Simulation summary

low-density a-InGaZnO₄ model with ρ = 5.24 g·cm⁻³, O atom (bonded to 3 In and 1 Zn; to 2 In and 1 Zn without the defect; 3.87 Å from the defect) at interstitial H (charge -1; as a hydroxyl; nearest metals In at 2.5 Å, In at 2.7 Å, Zn at 2.8 Å, In at 2.8 Å and In at 3.1 Å)
functional: r2SCAN meta-GGA
remark: not checked against measurements; a learned potential made the glass; metals trap two of the electrons, and in HSE06 such forms are almost never as stable as charge +1; includes a lasting rearrangement of the glass; without the cell's charged background, about 0.2 eV higher per unit of positive charge; with the core hole its sign may differ
initial-state O 1s binding energy relative to the average for oxygen in the defect-free film: -0.24 eV
initial-state chemical shift of the O 1s XPS binding energy from the same atom's defect-free value: -0.60 eV